We ran HSE06 on HgCdAl4Te8 [C2] and found that its calculated direct band gap is 2.09 eV. When orthorhombic BiInO$_{3}$ (bismuth indate) [Pnma, orthorhombic] is calculated with r²SCAN, the modulus of elasticity in shear is 42 GPa and the Young's modulus E is 108 GPa. When the (110) surface of In4Se5S [C2/m] is calculated with r2SCAN+rVV10, the γ$_{surf}$ is 0.31 J m-2. When triclinic Cs$_{2}$MgS$_{3}$ [P-1, triclinic] is calculated with DD-RSH-CAM, the calculated DD-RSH-CAM band gap is 4.69 eV. We ran r²SCAN on the (10-1) surface plane of monoclinic Sc$_{4}$RhSn$_{4}$ [C2/m, monoclinic] and found that its E$_{vac}$ − E$_{F}$ is 3.66 eV. When the (010) surface plane of orthorhombic MgTiN$_{2}$ [Pnma, orthorhombic] is calculated with r²SCAN, the γ$_{surf}$ is 0.99 J m-2. We ran PBEsol on tetragonal Ta$_{3}$Nb$_{2}$S$_{2}$ [I4/mmm, tetragonal] and found that its incompressibility is 142 GPa. When orthorhombic BaGeN$_{2}$ [Cmce, orthorhombic] (against: water) is calculated with G0W0 from r2SCAN, the calculated G₀W₀ gap is 3.70 eV. When orthorhombic Na$_{2}$CrO$_{4}$ (disodium chromate) [Fddd, orthorhombic] is calculated with r²SCAN, the formation energy is -2.06 eV atom⁻¹. When Na2CrO4 (Cmcm) is measured, the formation enthalpy is -1342.2 kJ/mol (298 K). We ran r2SCANh on tetragonal BaZrN$_{2}$ [P4/nmm, tetragonal] and found that its mean atomic volume is 18.2 Å³ per atom. When tetragonal Ru$_{5}$ZnAl$_{7}$ [I4mm, tetragonal] is calculated with PBEsol, the ρ is 7.20 g/cc, the energy above the lowest-energy combination of other phases is 38 meV atom⁻¹ and the DOS at the Fermi level is 0.30 per eV per atom. When the (111) surface plane of orthorhombic P$_{2}$O$_{5}$ (phosphorus(V) oxide) [Fdd2, orthorhombic] is calculated with r²SCAN (remark: may be polar), the γ$_{surf}$ is 0.96 J m-2. We ran r²SCAN on the (001) surface plane of monoclinic Na$_{2}$HfTeO$_{6}$ [P2$_{1}$/c, monoclinic] (remark: may be polar) and found that its γ$_{surf}$ is 1.67 J m-2. We ran r²SCAN on trigonal Sc$_{4}$Ta$_{2}$C$_{5}$ [P-3m1, trigonal] and found that its ρ is 6.90 g/cc, its energy above the lowest-energy combination of other phases is 50 meV atom⁻¹, its E$_{coh}$ is 7.10 eV atom⁻¹ and its DOS at the Fermi level is 0.24 per eV per atom. We ran LDA on the (110) surface of orthorhombic MgSiN2 [Pna21] and found that its γ$_{surf}$ is 2.24 J m-2. We ran HSE06 on triclinic Gd$_{4}$NiHf$_{2}$O$_{12}$ [P-1, triclinic] and found that its calculated band-gap energy is 2.39 eV.